At the r2SCAN level, tetragonal Y₂Pt₅Ga in I4mm shows a Ga 4p PDOS per atom integrated over occupied states of 2.2 and a band center ε_4p − EF of occupied Ga states of -3.76 eV.

According to r2SCAN+U, tetragonal Sr₂NiO₃F in I4mm has a Ni 3d PDOS per atom integrated over occupied states of 8.1, a band center ε_3d − EF of occupied Ni states of -3.39 eV, an O 2p PDOS per atom integrated over occupied states of 5.2, a band center ε_2p − EF of occupied O states of -2.01 eV, a F 2p PDOS per atom integrated over occupied states of 5.8 and a band center ε_2p − EF of occupied F states of -4.47 eV.

According to r2SCAN, Ti2Ru in Cmcm has a Ti 3d PDOS per atom integrated over occupied states of 2.9, a band center ε_3d − EF of occupied Ti states of -1.78 eV, a Ru 4d PDOS per atom integrated over occupied states of 7.4 and a band center ε_4d − EF of occupied Ru states of -2.79 eV.

At the r2SCAN+rVV10 level, triclinic C₁₄H₁₃NO₄S in P1̄ shows a C 2p PDOS per atom integrated over occupied states of 2.8, a mean energy of the filled carbon 2p states measured from the valence band edge of -4.47 eV, a H 1s PDOS per atom integrated over occupied states of 0.7, a mean energy of the filled hydrogen 1s states measured from the valence band edge of -5.57 eV, an O 2p PDOS per atom integrated over occupied states of 4.7 and a mean energy of the filled oxygen 2p states measured from the valence band edge of -3.69 eV.